First-principles data

* ScTiGeN [P-3m1, #164]: DFT (LDA) calculated bandgap 0.00 eV
* Fe8Co4PbGe3 [P-43m, #215]: DFT (r2SCAN) heat of formation 0.04 eV/atom
* Sn2Pb2GeSTe4 [Imm2, #44], biaxially strained by -1% in the (001) plane: DFT (r2SCAN) hole effective mass m_h* harmonically averaged over directions 0.084 mₑ, strain energy 2.527 meV/atom, mean biaxial stress (tension positive) -1.221 GPa
* Cr3WTi2C6 [C2/m, #12]: SevenNet-0 (machine-learned potential) bulk elastic modulus 240 GPa